Calculated properties

| crystal | symmetry | case | theory | B0 [GPa] | experimental value |
|---|---|---|---|---|---|
| zinc blende zirconium carbide | - | - | PET-OMAD-S (machine-learned potential) | 149 | ZrC (Fm-3m): bulk modulus 206 GPa (298 K) |
| ordered HgS0.8Se0.2 | I-4m2 | - | Stillinger-Weber (force field) | 65 | - |
| B2 ZrRh | - | - | WC | 182 | - |
| HfSnSi2O8 | I-4m2 | - | SevenNet-0 (machine-learned potential) | 202 | - |
| copper | Fm-3m | - | r2SCAN meta-GGA | 163 | bulk modulus 142 GPa (isothermal) |
| zinc blende Si0.5Ge0.5 | - | - | PET-OMat-S (machine-learned potential) | 72 | - |
| YMn2Al3 | P6/mmm | - | PET-OMat-S (machine-learned potential) | 99 | - |
| Co2PtNi2 | R3m | - | EAM (force field) | 180 | - |
| Ga3Al2N2As3 | R3m | - | MACE-MPA-0 (machine-learned potential) | 84 | - |
| gold | Fm-3m | - | EAM (force field) | 167 | bulk modulus 173.5 GPa (fcc, 298 K) |
| Sc6GaN7 | R-3m | - | PET-OMAD-S+D3(BJ) (machine-learned potential) | 216 | - |
| MoRuCuAl6 | I4mm | - | PET-OMat-S (machine-learned potential) | 104 | - |
| gallium nitride | Fm-3m | cell parameters taken from ScN | DFT (PBE) | 77 | unstrained GaN (P63mc): bulk modulus 204 GPa (300 K) |
| Sn3N4 | P31c | - | PET-MAD-S 1.6 (machine-learned potential) | 119 | Sn3N4 (γ, spinel, Fd-3m): bulk modulus 149 GPa (equation of state) |
| Hg4SSe2Te | P3m1 | - | DFT (PBEsol) | 49 | - |
| TiTaNb2Co8 | R3m | - | MACE-MPA-0 (machine-learned potential) | 221 | - |